DFT results

HSE12s predicts that InNiCoHf (space group F-43m, cubic) has an average volume per atom of 16 Å3/atom. PBEsol gives a Bi-on-Ba substitution (Bi_Ba) in scheelite-type WBaO4 (space group I41/a, tetragonal) (1 in 4) a unit-cell parameter a of 5.614 Å, a unit-cell edge length c of 12.29 Å, an average distance from the dopant site to its 8 nearest neighbors of 2.675 Å and a relative variation of the volume per atom of -1.905 %. HISS gives CrCsSe2 (space group R-3m, rhombohedral) a total magnetic moment per atom of 0.8 Bohr magnetons per atom. PBE0 gives a N-on-O substitution (N_O) in BeO (space group Pm-3n, cubic) (1 in 24) (remark: doubtful) a calculated largest energy gap near the Fermi level of 3.658 eV. In experiments on undoped BeO (P63mc), the band gap is 10.6 eV. PBEsol predicts that a neutral Mg-on-Ge antisite (Mg_Ge) in Ru2MgGe2 (space group P4/mbm, tetragonal) (30-atom cell, from the pure elements) has a ΔEf of 0.2 eV. r2SCAN+rVV10 gives Si substituting for Ge (next to 6 Fe and 3 Mn) in MnFeGe (space group P31m) (1 in 9) a near-Fermi-level density of states (DOS, window half-width ≈ 0.4 eV) of 0.541 states/eV per atom, a spin polarization P close to the Fermi level of -62.45 %, a M_tot per cell of 46.72 μB and a largest on-site spin moment of 3.397 μB. PBEsol predicts that the (010) surface of SiGeO4 (space group Cmmm) (9.2 Å film) has an electron affinity χ of 5.5 eV. r2SCAN+rVV10 gives ordered ZrI2.5Cl0.5 (space group Amm2, orthorhombic) an enthalpy of formation of -1.5 eV atom⁻¹. r²SCAN gives an I-on-Se substitution (I_Se) (site 4 of 6) in Sn2Ge2Se3Te (space group Pm, monoclinic) (1 in 12) (remark: doubtful: it includes the strain energy of another functional's geometry) an energy of substitution of 1.0 eV. HSE06 gives TaNbP2 (space group C2) an enthalpy of formation of -1.2 eV atom⁻¹. r²SCAN gives a Br-on-Te substitution (Br_Te) (site 2 of 4) in Cd7Se3Te4 (space group P1, triclinic) (1 in 8) an energy of substitution of 0.4 eV. r2SCAN-L gives PdIrLa2 (space group Fm-3m, cubic) a near-Fermi-level density of states (DOS, window half-width ≈ 0.2 eV) of 0.615 states/eV per atom and an average band velocity magnitude at EF of 5.430 10⁵ m/s. PBEsol predicts that the (110) facet of CoRuY2 (space group Fm-3m, cubic) (11.8 Å film) has a near-Fermi-level density of states (DOS, window half-width ≈ 0.2 eV) of 0.984 states/eV per atom, a spin polarization P close to the Fermi level of -25.91 % and a largest on-site spin moment of 0.640 μB. r²SCAN predicts that Sc4GeO8 (space group C2/m, monoclinic) has a calculated Eg (direct) of 4.193 eV. PBEsol predicts that Ga3InPAs3 (space group R3m, rhombohedral) has an average volume per atom of 23 Å3/atom. rev-vdW-DF2 gives Al2ZnLa4 (space group R-3m, rhombohedral) (remark: doubtful: it includes the strain energy of another functional's geometry) an enthalpy of formation of -0.2 eV atom⁻¹. r²SCAN predicts that a Zn-on-Mn substitution (Zn_Mn) in Mn3CrTa2 (space group R-3m, rhombohedral) (8.33% Zn) (remark: doubtful) has a unit-cell parameter a of 4.973 Å, a unit-cell edge length c of 11.70 Å, an average distance from the dopant site to its 6 nearest neighbors of 2.504 Å and a relative variation of the volume per atom of 0.509 %. evGW@r2SCAN predicts that I substituting for S (site 2 of 3) in Li3PS4 (space group Pmn21) (1 in 16) (remark: doubtful) has a calculated largest energy gap near the Fermi level of 2.599 eV. rev-vdW-DF2 gives a Mo-on-Mn substitution (Mo_Mn) (next to 4 Co and 4 Mn) in Hg2CuTi-type GaCoMn2 (1 in 16) (remark: doubtful) a near-Fermi-level density of states (DOS, window half-width ≈ 0.4 eV) of 0.574 states/eV per atom, a spin polarization P close to the Fermi level of 54.77 %, a M_tot per cell of 15.19 μB and a largest on-site spin moment of 2.600 μB. r²SCAN predicts that AlCuTe2 (space group I-42d, tetragonal) has a unit-cell parameter a of 6.045 Å and a unit-cell edge length c of 12.00 Å. In experiments on it, a = 5.976, c = 11.8 Å (chalcopyrite, 298 K). r2SCAN+SOC predicts that the (100) facet of CuPt2Hf (space group I4/mmm, tetragonal) (7.9 Å film) has an electron work function of 4.7 eV. PBEsol predicts that the (100) facet of InRh2Np2 (space group P4/mbm, tetragonal) (3.7 Å film) (remark: doubtful: differences from other cells or methods may come from unequal k-meshes, smearings or other settings) has a largest on-site spin moment of 3.402 μB. GLLB-SC gives HgCd5S3Te2Se (space group Cm, monoclinic) a CBM effective mass of 0.10 m_e. optPBE-vdW predicts that an Y-on-Hf substitution (Y_Hf) (13-fold site) in AuRhHf4 (space group P4/mmm, tetragonal) (1 in 16) has a near-Fermi-level density of states (DOS, window half-width ≈ 0.4 eV) of 0.704 states/eV per atom. PBEsol gives a neutral Cl vacancy (V_Cl) in Ba4As2ClI (space group P2/m, monoclinic) (32-atom cell, from the pure elements) a ΔEf of 4.3 eV. rev-vdW-DF2 predicts that a Sn-on-As substitution (Sn_As) in ordered InP0.75As0.25 (space group Pmm2, orthorhombic) (1 in 4) has a calculated highest occupied to lowest unoccupied eigenvalue gap of 0.000 eV. r2SCAN+D3(BJ)-ATM gives the (010) surface of KNaC2 (space group Pnma) (8.2 Å film) an electron affinity χ of 0.9 eV. r²SCAN gives the (111) facet of Cu2P (space group Fm-3m, cubic) (12.5 Å film) a surface formation energy of 0.8 J/m². HSE06 predicts that a neutral Pt vacancy (V_Pt) in ZnPtSr (space group P4/nmm, tetragonal) (24-atom cell, from the pure elements) (remark: doubtful: it includes the strain energy of another functional's geometry) has a ΔEf of 2.3 eV. HSE06 predicts that a Sr-on-Y substitution (Sr_Y) in YB4 (space group P4/mbm, tetragonal) (1 in 8) has an energy of substitution of 1.8 eV. HSE06 gives the (10-10) facet of InAgNi2 (space group P-3m1, trigonal) (5.8 Å film) a near-Fermi-level density of states (DOS, window half-width ≈ 0.2 eV) of 0.583 states/eV per atom. MACE-MPA-0 (machine-learned potential) predicts that ordered Ta0.75Nb0.25Ni (space group I4mm, tetragonal) has a VRH shear modulus G of 61.88 GPa, an E_VRH of 164.2 GPa, a highest Gamma-point phonon wavenumber of the calculated cell of 154.3 cm-1, an energy of mixing ΔE_mix (reference states: TaNi and NbNi, both in space group P4/nmm) of -5.473 meV atom⁻¹, a VRH Poisson's ratio of 0.327 and an aggregate compressional wave velocity VP of 4.396 km/s.